Simulation summary

With r2SCAN-D4/SMD//B3LYP-D4, we obtain for the aqueous cleavage of the Si-Si bond of SiH(OSiH3)2-SiH3 (a cluster model of silicon's native oxide) by water (3 further explicit waters, in pure water, associative path) (remark: this method missed its lab check) a Gibbs energy barrier at 25 °C (largest rise from the reactants or any minimum reached first) of 92.9 kJ/mol and a log10 of the Eyring rate per bond in s⁻¹ (25 °C, in pure water) of -3.5.